C10H18N2O8Zn (P21/c, monoclinic) was studied in r2SCAN+rVV10, where its elastic shear modulus equals 9.7 GPa, its tensile modulus equals 25.1 GPa, its Poisson's ratio σ equals 0.29, its volumetric mass density equals 1.70 g/cc, its K equals 19.0 GPa and its universal anisotropy equals 0.93.

RhSbP (P21/c, monoclinic) was studied in r2SCAN meta-GGA, where its elastic shear modulus equals 91.6 GPa, its tensile modulus equals 227 GPa, its Poisson's ratio σ equals 0.24, its volumetric mass density equals 7.65 g/cc, its K equals 142 GPa and its universal anisotropy equals 0.52.

Within r2SCAN+U+rVV10, NiC4O4·4H2O (C2/c, monoclinic) is found to have an elastic shear modulus of 11.5 GPa, a tensile modulus of 31.0 GPa, a Poisson's ratio σ of 0.35, a volumetric mass density of 2.15 g/cc, a K of 24.9 GPa and a universal anisotropy of 12.

SrNi6Ge4 (P-6m2, hexagonal) was studied in r2SCAN meta-GGA, where its elastic shear modulus equals 56.2 GPa, its tensile modulus equals 149 GPa, its Poisson's ratio σ equals 0.33, its volumetric mass density equals 7.92 g/cc, its K equals 144 GPa and its universal anisotropy equals 0.03.

Within r2SCAN meta-GGA, V4Sn2CN (P-3m1, trigonal) is found to have an elastic shear modulus of 71.1 GPa, a tensile modulus of 183 GPa, a Poisson's ratio σ of 0.29, a volumetric mass density of 7.11 g/cc, a K of 143 GPa and a universal anisotropy of 0.07.

Within r2SCAN meta-GGA, Y4IrAl (F-43m, cubic) is found to have an elastic shear modulus of 31.4 GPa, a tensile modulus of 81.8 GPa, a Poisson's ratio σ of 0.30, a volumetric mass density of 6.16 g/cc, a K of 69.6 GPa and a universal anisotropy of 0.10.

Within r2SCAN meta-GGA, SrGe (Cmcm) is found to have an elastic shear modulus of 32.1 GPa, a tensile modulus of 76.7 GPa, a Poisson's ratio σ of 0.20, a volumetric mass density of 4.61 g/cc, a K of 41.6 GPa and a universal anisotropy of 0.16.

Within r2SCAN meta-GGA, Sr2BN2Cl (Pnma, orthorhombic) is found to have an elastic shear modulus of 19.9 GPa, a tensile modulus of 53.5 GPa, a Poisson's ratio σ of 0.34, a volumetric mass density of 3.46 g/cc, a K of 56.8 GPa and a universal anisotropy of 0.34. As measured, Sr2BN2Cl (orthorhombic) has a density of 3.501 g/cm³ (X-ray density).

La3Ru8B6 (Fmmm, orthorhombic) was studied in r2SCAN meta-GGA, where its elastic shear modulus equals 73.8 GPa, its tensile modulus equals 197 GPa, its Poisson's ratio σ equals 0.33, its volumetric mass density equals 8.98 g/cc, its K equals 198 GPa and its universal anisotropy equals 0.18.

Within r2SCAN+U+rVV10, Cs6Fe2O5 (Cm, monoclinic) is found to have an elastic shear modulus of 9.9 GPa, a tensile modulus of 27.0 GPa, a Poisson's ratio σ of 0.36, a volumetric mass density of 5.03 g/cc, a K of 32.0 GPa and a universal anisotropy of 3.4.

Within r2SCAN+rVV10, La2Mg2Sb3 (C2/m, monoclinic) is found to have an elastic shear modulus of 27.3 GPa, a tensile modulus of 69.6 GPa, a Poisson's ratio σ of 0.28, a volumetric mass density of 5.54 g/cc, a K of 51.7 GPa and a universal anisotropy of 0.29.

C5H4O3 (P21/c, monoclinic) was studied in r2SCAN+rVV10, where its elastic shear modulus equals 6.7 GPa, its tensile modulus equals 17.6 GPa, its Poisson's ratio σ equals 0.31, its volumetric mass density equals 1.65 g/cc, its K equals 13.8 GPa and its universal anisotropy equals 8.0.

C18H20O8P2Pb (C2, monoclinic) was studied in r2SCAN+rVV10, where its elastic shear modulus equals 10.0 GPa, its tensile modulus equals 25.9 GPa, its Poisson's ratio σ equals 0.30, its volumetric mass density equals 2.22 g/cc, its K equals 19.2 GPa and its universal anisotropy equals 3.3.

Mg7Zn2 (P-3m1, trigonal) was studied in r2SCAN meta-GGA, where its elastic shear modulus equals 13.2 GPa, its tensile modulus equals 36.1 GPa, its Poisson's ratio σ equals 0.36, its volumetric mass density equals 2.75 g/cc, its K equals 44.4 GPa and its universal anisotropy equals 3.9.

Within r2SCAN meta-GGA, La3Ag3Zn8 (Immm) is found to have an elastic shear modulus of 22.9 GPa, a tensile modulus of 62.2 GPa, a Poisson's ratio σ of 0.36, a volumetric mass density of 7.53 g/cc, a K of 74.0 GPa and a universal anisotropy of 3.5.

MgIr5Ga4 (P4/mmm, tetragonal) was studied in r2SCAN meta-GGA, where its elastic shear modulus equals 96.2 GPa, its tensile modulus equals 252 GPa, its Poisson's ratio σ equals 0.31, its volumetric mass density equals 15 g/cc, its K equals 222 GPa and its universal anisotropy equals 0.03.

Within r2SCAN+rVV10, Ba3Ag2Te4 (C2/m, monoclinic) is found to have an elastic shear modulus of 17.4 GPa, a tensile modulus of 44.9 GPa, a Poisson's ratio σ of 0.29, a volumetric mass density of 6.09 g/cc, a K of 35.4 GPa and a universal anisotropy of 0.52.

GaSe2 (Pm, monoclinic) was studied in r2SCAN+rVV10, where its elastic shear modulus equals 11.0 GPa, its tensile modulus equals 28.8 GPa, its Poisson's ratio σ equals 0.31, its volumetric mass density equals 5.02 g/cc, its K equals 22.5 GPa and its universal anisotropy equals 18.

Within r2SCAN meta-GGA, LiMgN (Pnma) is found to have an elastic shear modulus of 86.5 GPa, a tensile modulus of 203 GPa, a Poisson's ratio σ of 0.17, a volumetric mass density of 2.43 g/cc, a K of 104 GPa and a universal anisotropy of 0.45. As measured, LiMgN (antifluorite type) has a density of 2.41 g/cm³.

Within r2SCAN+rVV10, CeBr2Cl2 (P2/c, monoclinic) is found to have an elastic shear modulus of 4.4 GPa, a tensile modulus of 11.6 GPa, a Poisson's ratio σ of 0.31, a volumetric mass density of 3.74 g/cc, a K of 10.0 GPa and a universal anisotropy of 0.62.

Within r2SCAN meta-GGA, CaIrCuSi2 (I-4m2) is found to have an elastic shear modulus of 58.7 GPa, a tensile modulus of 152 GPa, a Poisson's ratio σ of 0.30, a volumetric mass density of 7.12 g/cc, a K of 125 GPa and a universal anisotropy of 0.46.

Cs2ZnBr4 (cesium tetrabromozincate) (Pnma, orthorhombic) was studied in r2SCAN+rVV10, where its elastic shear modulus equals 6.9 GPa, its tensile modulus equals 17.8 GPa, its Poisson's ratio σ equals 0.30, its volumetric mass density equals 4.20 g/cc, its K equals 14.6 GPa and its universal anisotropy equals 0.21.

Within r2SCAN meta-GGA, Sc4Ir2Al (R-3m, rhombohedral) is found to have an elastic shear modulus of 36.5 GPa, a tensile modulus of 99.4 GPa, a Poisson's ratio σ of 0.36, a volumetric mass density of 7.30 g/cc, a K of 119 GPa and a universal anisotropy of 0.49.

CaPt4Ge12 (Im-3, cubic) was studied in r2SCAN meta-GGA, where its elastic shear modulus equals 13.4 GPa, its tensile modulus equals 38.5 GPa, its Poisson's ratio σ equals 0.44, its volumetric mass density equals 8.66 g/cc, its K equals 113 GPa and its universal anisotropy equals 3.8.